DFT results

Formula; Space group; Functional; Theoretical band gap [eV]
MgPdS2Cl2; P-3m1, trigonal; optB86b-vdW; 1.17